Simulation summary

Pb2SnSe2Te (P-3m1, No. 164) by DFT-r2SCAN => atomic volume 30.4 Å³/atom
lithium indate (LiInO2) (R-3m, No. 166) by DFT-PBEsol => atomic volume 10.9 Å³/atom
yttrium gallium aluminum nitride (Y3GaAlN5) (R3m, No. 160) by PBEsol0+SOC => atomic volume 14.8 Å³/atom
yttrium aluminum oxide (YAl3O6) (R3, No. 146), ε_[0001] = +2.25%, uniaxial by r2SCAN+D3(BJ) => atomic volume 9.6 Å³/atom